Computed values

H-saturated Si(100)-2×1 (two H per dimer, one on each Si), band of the antisymmetric C-H stretch of CH3 bonded to C (6 modes per cell) at the reacting site after the step Si-H* + Hf(NEtMe)4 → Si-Hf(NEtMe)3* + HNEtMe, lateral cell size 1.2 nm² | DFT (PBEsol) (remark: not checked against measurements; the product may have lower forms; rough, from few k-points) | infrared intensity (per cell, summed over both in-plane directions) 120 km/mol
α-cristobalite SiO2(101) with 4.9 single silanols per nm², band of the twist of CH2 bonded to C and Si (mixed with the rock of CH3 bonded to C; the lower in wavenumber of 2 such; one mode per cell) at the reacting site after the step O-H* + Si(nPr)(OMe)3 → O-Si(nPr)(OMe)2* + MeOH, 1.6 nm² cell | r2SCAN+rVV10 (remark: not checked against measurements; the product may have lower forms) | infrared intensity (per cell, field normal to the surface) 0.5 km/mol